r²SCAN run on zirconium rhodium boride (Zr₂RhB₅) (R3̄m, no. 166), (0001)-oriented surface finished: E_vac − E_F = 5.21 eV
r²SCAN run on ruthenium aluminum germanide (RuAl₃Ge₂) (Pbcn, no. 60), (100)-oriented surface finished: E_vac − E_F = 4.68 eV
r²SCAN run on hafnium zirconium nitride (Hf₅Zr₂N₂) (C2/m, no. 12), (010)-oriented surface finished: E_vac − E_F = 3.40 eV
r²SCAN run on L12 AlNi₃ (221) finished: E_vac − E_F = 4.54 eV
r²SCAN run on molybdenum nitride (Mo₃N₂) (P6₃/mmc, no. 194), (202̄1)-oriented surface finished: E_vac − E_F = 4.77 eV
LDA run on LaNi5 (P6/mmm), (20-21) surface finished: E_vac − E_F = 4.12 eV; vs lab value: LaNi5 (phase not stated): work function = 3.47 eV (1200 to 1450 K, thermionic, at maximum emission current, thermionic emission)
r²SCAN run on molybdenum boride (Mo₃B₂) (P4/mbm, no. 127), (201)-oriented surface finished: E_vac − E_F = 4.69 eV
r²SCAN run on Zr₄N₅H (100) (I4, no. 79) finished: E_vac − E_F = 1.82 eV